DFT results

- RuAuZn₂ (P4/mmm, No. 123), neutral Zn on the Au site (Zn_Au), 32-atom cell, from the pure elements: r2SCAN formation energy -0.02 eV
- InGa₆P₃As₄ (P1, No. 1), neutral Ga vacancy (V_Ga) (site 3 of 6), 28-atom cell, from the pure elements: PET-OMat-S (machine-learned potential) formation energy 3.18 eV
- HfZrTa₄ (F-43m, No. 216), neutral Hf on the Ta site (Hf_Ta), 24-atom cell, from the pure elements: MACE-MPA-0 (machine-learned potential) formation energy 0.48 eV
- SnPt₂SSe₅ (P3m1, No. 156), neutral Se on the Pt site (Se_Pt) (next to 6 Se), 36-atom cell, from the pure elements: MACE-MPA-0+D3(BJ) (machine-learned potential) formation energy 1.67 eV
- Ba₄Hf₃TiO₁₂ (Amm2, No. 38), neutral O vacancy (V_O) (site 1 of 5), 40-atom cell, from the pure elements: PBEsol formation energy 6.44 eV
- NbMo₃S₇Se (Cm, No. 8), neutral Mo vacancy (V_Mo) (next to 5 S and 1 Se), 24-atom cell, from the pure elements: rVV10 (remark: doubtful: the cell, or its vacuum, may be too small for this result) formation energy 5.31 eV
- Pb₅Sn₃SSe₇ (Pm, No. 6), neutral Pb on the Se site (Pb_Se) (site 1 of 7), 32-atom cell, from the pure elements: PET-MAD-S 1.6 (machine-learned potential) formation energy 2.31 eV
- Ba₂SrMgO (P4/mmm, No. 123), neutral O vacancy (V_O), 30-atom cell, from the pure elements: LDA (remark: doubtful: it includes the strain energy of another functional's geometry) formation energy 6.12 eV
- Ba4Bi2O (P21/m), neutral Ba vacancy (site 3 of 3), 28-atom cell, from the pure elements: r²SCAN+D3(BJ) formation energy 3.74 eV
- TaRh₆Pt₅ (Cmmm, No. 65), neutral Ta on the Pt site (Ta_Pt) (site 2 of 3), 36-atom cell, from the pure elements: HSE06 (remark: doubtful: it includes the strain energy of another functional's geometry) formation energy -1.76 eV
- Ag₃SiTe₄ (Pmn2₁, No. 31), neutral Te vacancy (V_Te) (site 2 of 3), 32-atom cell, from the pure elements: HSE06 (remark: doubtful: it includes the strain energy of another functional's geometry) formation energy 0.74 eV
- Ga3Al3PAs5 (P1), neutral Al interstitial, 24-atom cell, from the pure elements: HSE06 (remark: doubtful: it includes the strain energy of another functional's geometry) formation energy 3.15 eV
- NbPt₇ (C2/m, No. 12), neutral Nb on the Pt site (Nb_Pt) (next to 3 Nb and 9 Pt), 32-atom cell, Pt-rich: r²SCAN+D3(BJ)-ATM formation energy 2.46 eV
- PbCd₃SSe₃ (Pmm2, No. 25), neutral Se on the Pb site (Se_Pb), 32-atom cell, from the pure elements: PET-OMAD-S (machine-learned potential) formation energy 1.19 eV
- CsRbLa2O4 (P-6m2), neutral Rb-on-Cs antisite, 32-atom cell, from the pure elements: LDA (remark: doubtful: it includes the strain energy of another functional's geometry) formation energy 0.01 eV
- Ag4SnBi (F-43m), neutral Sn vacancy, 24-atom cell, from the pure elements: PBEsol formation energy 0.84 eV
- TiSnS₄ (P3m1, No. 156), neutral Sn vacancy (V_Sn) (site 2 of 2), 36-atom cell, from the pure elements: rev-vdW-DF2 (remark: doubtful) formation energy 5.47 eV
- Al₄AsSb₃ (I-42m, No. 121), neutral As self-interstitial (Asᵢ), 32-atom cell, from the pure elements: r²SCAN+SOC (remark: doubtful: it includes the strain energy of another functional's geometry) formation energy 2.70 eV
- MgCoCuO₄ (Imma, No. 74), neutral Co vacancy (V_Co), 28-atom cell, from the pure elements: r²SCAN+rVV10 (remark: doubtful: it includes the strain energy of another functional's geometry) formation energy 6.39 eV
- Y4Ag2InGa (R-3m), neutral Ga-on-Y antisite (14-fold site), 32-atom cell, from the pure elements: PBEsol formation energy 0.84 eV
- Y₃AlO₆ (R-3, No. 148), neutral O vacancy (V_O) (next to 1 Al), 40-atom cell, from the pure elements: PBEsol formation energy 6.79 eV
- Mg₂ScTaO₆ (R3, No. 146), neutral O vacancy (V_O) (site 2 of 2), 40-atom cell, from the pure elements: r2SCAN formation energy 6.95 eV
- InGa3As4 (P3m1), neutral Ga vacancy (site 2 of 3), 32-atom cell, from the pure elements: LDA (remark: doubtful) formation energy 3.08 eV
- Sr₂Ti₂O₅ (P4/mmm, No. 123), neutral O vacancy (V_O) (site 1 of 2), 36-atom cell, from the pure elements: SOGGA11 (remark: doubtful: it includes the strain energy of another functional's geometry) formation energy 4.33 eV
- BaIr2Sn2 (I4/mmm), neutral Ba vacancy, 25-atom cell, from the pure elements: PBEsol formation energy 3.16 eV
- Sr₃CaZn₂ (P4/mmm, No. 123), neutral Sr vacancy (V_Sr) (14-fold site), 24-atom cell, from the pure elements: r²SCAN+SOC formation energy 2.09 eV
- MgZnGa (C2/m, No. 12), neutral Ga vacancy (V_Ga), 24-atom cell, from the pure elements: r2SCAN (remark: doubtful: a label or description may not fit the structure that was computed) formation energy 0.51 eV
- NbMoSe4 (R3m), neutral Nb-on-Mo antisite, 24-atom cell, from the pure elements: PET-OMat-S (machine-learned potential) (remark: doubtful: it includes the strain energy of another functional's geometry) formation energy -0.64 eV
- Ba₂Au₃Sn₄Ge (P-4m2, No. 115), neutral Ge on the Sn site (Ge_Sn) (site 1 of 3), 30-atom cell, from the pure elements: PBEsol formation energy 0.37 eV
- BaSrCa₂Pt (P4/mmm, No. 123), neutral B interstitial (Bᵢ), 30-atom cell, from the pure elements: rev-vdW-DF2 (remark: doubtful: it includes the strain energy of another functional's geometry) formation energy 1.51 eV
- Ga₄Al₃Sb₇ (R3, No. 146), neutral Ga vacancy (V_Ga) (site 1 of 2), 28-atom cell, from the pure elements: GAM (remark: doubtful: it includes the strain energy of another functional's geometry) formation energy 1.96 eV
- Zr₅In₃ (P6₃/mcm, No. 193), neutral In on the Zr site (In_Zr) (8-fold site), 32-atom cell, Zr-rich: LDA (remark: doubtful: it includes the strain energy of another functional's geometry) formation energy 1.42 eV